1. tetragonal Hf2VIn (P4/mmm), (001) in-plane biaxial strain of +1%: N12 density of states within about 0.2 eV of the Fermi level 1.076 states/eV per atom, mean Fermi velocity 2.774 10⁵ m/s, energy relative to the unstrained cell 1.700 meV/atom, mean in-plane stress, positive in tension 1.224 GPa
2. Sr2Ir4InGe3 (P-4m2): DFT-HSE06 density of states within about 0.2 eV of the Fermi level 0.355 states/eV per atom